Computed values

When a cadmium–tin defect pair (Cd(Ga)–Sn(Ga)) in GaN (charge +1, spin 1/2, about Cs symmetry, nucleus: Ga with 4 N at 1.94 to 1.95 Å, 4.35 Å from the atom with the most spin, mean of 2 alike) is calculated with PBEsol on HSE06 geometries, the ⁶⁹Ga nuclear quadrupole coupling eQV_zz/h is 2.68 MHz and the site spin magnetisation (Voronoi-cell integration) is 0.001 electrons. We ran DD-PBE0 on HSE06 geometries on gallium-site iridium (Ir(Ga)) in beta-Ga2O3 (space group C2/m, monoclinic) (charge +1, spin 1/2, on the Ga site with 6 O at a mean 2.00 Å, about Cs symmetry, nucleus: Ga with 6 O at 1.91 to 2.14 Å, 3.13 Å from the atom with the most spin, mean of 2 alike) and found that its ⁶⁹Ga nuclear quadrupole coupling eQV_zz/h is 11.2 MHz and its site spin magnetisation (Voronoi-cell integration) is 0.002 electrons.